Simulation summary

At the r2SCAN+rVV10 level, Ca2AgSbO6 (010) [P2_1/m] shows a surface energy σ of 1.4 J/m². At the HSE06 level, Zn8Sc15RhO32 [R-3m] shows a heat of formation of -3.0 eV atom⁻¹. At the HSE06 level, MgScAlO4 [P2/m] shows a theoretical E_g of 5.9 eV. According to r2SCAN, LiBaP (10-12) [P6_3/mmc] has a r2SCAN molecular adsorption energy of CH4 of -0.15 eV.